Computed values

rVV10 run on C2Cl4N3P (space group Cmcm, No. 63), P = 6 GPa (remark: without LO-TO splitting) finished: highest zone-center phonon = 1512 cm-1
DFT-HSE06 run on Ti2Ru7 (space group Fmmm), on the lattice of Ti2Al7 finished: density of states within about 0.2 eV of the Fermi level = 1.067 states/eV per atom
DFT-HSE06 run on Ba4Sb2S (space group I4/mmm) finished: calculated band gap = 1.20 eV
DFT-PBEsol run on Cu3AgSn5 (space group I-4m2) finished: formation energy = 0.00 eV/atom
DFT-PBEsol run on Y3Ir2AgIn3 (space group P-62m, No. 189) finished: volume = 21.1 Å³/atom
PBEsol+DMFT run on Ni3Tl2SeS (space group R3m, No. 160), constrained to the Pd3Tl2SeS lattice finished: largest lasting moment of a d shell in the paramagnet = 0.199 μB, largest instantaneous moment of a d shell = 1.007 μB, mass enhancement of the quasiparticles = 1.664
r2SCAN+D3(BJ) run on C20H10N4S2 (space group P-1), at 2 GPa finished: lattice constant a = 3.582 Å, lattice constant b = 6.863 Å, lattice constant c = 14.64 Å, density = 1.723 g/cm³, mean distance to the nearest neighbour = 1.200 Å, shortest distance from H to its first shell of neighbours = 1.026 Å
DFT (LDA) run on CuGaSeTe (space group R3m, No. 160) finished: volume = 23.9 Å³/atom
HSE12s run on Hf6Al2O (space group P-3m1, No. 164) finished: calculated band gap = 0.00 eV
MACE-MPA-0 (machine-learned potential) run on TaCoIrAl5 (space group P2), P2 order finished: volume = 14.4 Å³/atom
PBEsol+DMFT run on Mn2TiS4 (space group Cm, No. 8), under biaxial strain of -1.6% in the (001) plane finished: calculated band gap = 0.00 eV
DD-PBE0 run on C14H12Cl6Si2 (space group P-1, No. 2), P = 1 GPa finished: calculated band gap = 6.54 eV
DFT-PBEsol run on Ti3TaCo4Si4 (space group Pmm2), on the lattice of Ti3TaCo4Al4 finished: density of states within about 0.4 eV of the Fermi level = 0.946 states/eV per atom, spin polarisation near the Fermi level = -7.98 %, largest spin moment on one atom = 0.567 μB
DFT-HSE06 run on Y4PdAu2Zn (space group R-3m), -1% uniaxial strain along [11-20] finished: calculated band gap = 0.00 eV
DFT-HSE06 run on Au2HgSiS3Se (space group Cm, No. 8), constrained to the Ag2HgSiS3Se lattice (remark: doubtful) finished: electron effective mass = 0.62 m_e
DFT-PBEsol run on Zr3NbMg2C2 (space group P3m1) finished: bulk modulus = 96 GPa
r2SCAN+rVV10 run on CuAlSeTe (space group R3m, No. 160) finished: density of states within about 0.2 eV of the Fermi level = 0.190 states/eV per atom, mean Fermi velocity = 3.303 10⁵ m/s
rev-vdW-DF2 run on Zr4S2Se5Te (space group P3m1, No. 156) finished: reflectance at 589 nm = 46.82 %, refractive index at 589 nm = 2.886, extinction coefficient at 589 nm = 2.570, refractive index at 193 nm = 1.658, extinction coefficient at 193 nm = 1.984
DFT-r2SCAN run on Ti3InN (space group Pm-3m, No. 221), under biaxial strain of +2.4% in the (111) plane finished: volume = 15.0 Å³/atom
MS2 run on Y2Si2O7 (space group C2/m, No. 12), constrained to the La2Si2O7 lattice finished: calculated smallest direct gap = 4.553 eV
DFT-HSE06 run on UMn2Ge2 (space group I4/mmm, No. 139) (remark: doubtful: it includes the strain energy of another functional's geometry) finished: formation energy = -0.17 eV/atom
MACE-MPA-0 (machine-learned potential) run on AuIn (space group Pnma, No. 62), +3.6% [100] uniaxial strain finished: energy relative to the unstrained cell = 1.539 meV/atom, uniaxial stress, positive in tension = 0.637 GPa
SG4 run on Sc2CoIn8 (space group P4/mmm) finished: calculated band gap = 0.00 eV
BLYP+D3(BJ) run on γ-Ge3N4 finished: volume = 10.5 Å³/atom